Calculated properties

| formula | symmetry | system | theory | mh* (harmonic average over directions) [mₑ] |
|---|---|---|---|---|
| WMoSe2Te2 | Cm | sheet, 1 layer | rVV10 | 0.564 |